First-principles data

CoPt2Cu2 [R3m], uniaxial strain ε = -1.5% along [11-20] / PET-OMat-S (machine-learned potential) / volume: 13.4 Å³ per atom
NiFeSeTe [Pmm2] / r2SCAN+rVV10 / magnetic moment: 0.79 μB per atom
CoAgAl2 [P3m1] / MACE-MPA-0 (machine-learned potential) / volume: 14.9 Å³ per atom
CaSrSn2O6 [P4/mmm], 3 GPa / TPSS / theoretical band gap: 2.09 eV
MoCo3 [Pm-3m], on the lattice of TaCo3 / DFT (PBEsol) / density of states within about 0.2 eV of the Fermi level: 0.834 states/eV per atom / mean Fermi velocity: 2.361 10⁵ m/s / spin polarisation near the Fermi level: -8.65 % / largest spin moment on one atom: 0.269 μB
KAgMnS2 [I-4m2] / DFT (PBEsol) (remark: not the ground state) / electron effective mass: 1.77 electron masses
Co3NiSi8 [R-3m], +2% (0001) biaxial strain / GFN1-xTB (tight binding) / volume: 14.2 Å³ per atom
cubic CdO2 [Pa-3] / DFT (PBEsol) / lowest optical phonon at the zone centre (negative if imaginary): 79.95 cm⁻¹ / mean electronic relative permittivity: 4.545 / long-wavelength refractive index (mean over directions): 2.132 / birefringence (extraordinary less ordinary index): 0.000
Sb2SeTe2, nanosheet, uniaxial strain of +0.75% parallel to the shortest primitive vector / PBE0@PBE (remark: doubtful) / ionization energy: 5.51 eV
SrPbNd4O8 [Amm2] / DFT (PBE) / largest spin moment on one atom: 2.882 μB
NbW3S2Se6 [P3m1], +3.6% (0001) biaxial strain, out-of-plane dimension fixed / GFN1-xTB (tight binding) / theoretical band gap: 0.00 eV
FeCoNi2 [Pmm2], uniaxial strain ε = +0.5% along [001] / optB86b-vdW / magnetic moment: 1.35 μB per atom
LaHg2 [P6/mmm] / DFT (PBEsol) (remark: doubtful) / mean Fermi velocity: 5.650 10⁵ m/s
HgZnSTe [P3m1] / Stillinger-Weber (force field) / lowest optical phonon at the zone centre (negative if imaginary): 60.01 cm⁻¹
Rb2TaNbO6 [P4/mmm] / DFT (PBEsol) / elastic constant C33: 413.8 GPa / elastic constant C44: 107.5 GPa / Poisson's ratio (Hill average): 0.230 / longitudinal speed of sound in a polycrystal: 7.282 km/s / transverse speed of sound in a polycrystal: 4.310 km/s / elastic Debye temperature: 603.6 K
Ni6BSi2 [P-62m], -1% biaxial strain in the (0001) plane / DFT (PBEsol) / theoretical band gap: 0.00 eV
MgCo6Ge6 [P6/mmm] / DFT (PBEsol) / density of states within about 0.4 eV of the Fermi level: 0.564 states/eV per atom
BaSnTi2O6 [Amm2] / DFT (PBE) / hole mass (harmonic mean over directions): 1.014 m_e
antiperovskite Cr3GaN / DFT (PBEsol) / bulk modulus: 262 GPa
In5P2As2Sb [Imm2] / DFT (PBEsol) / lowest optical phonon at the zone centre (negative if imaginary): 34.57 cm⁻¹
Mn3B [Cmcm] / DFT (PBE) (remark: doubtful) / formation energy: -0.30 eV per atom
HfMo3N4 [P-3m1] / SevenNet-0 (machine-learned potential) / shear modulus (Hill average): 119.4 GPa / Young's modulus (Hill average): 322.1 GPa / elastic constant C11: 452.3 GPa / elastic constant C12: 245.3 GPa / elastic constant C13: 279.0 GPa / elastic constant C33: 809.5 GPa
W2Mo3 [Fmmm] / DFT (PBEsol) (remark: without LO-TO splitting) / highest zone-center phonon: 257 cm⁻¹
Ga2AlP3 [Imm2] / GFN1-xTB (tight binding) / volume: 22.1 Å³ per atom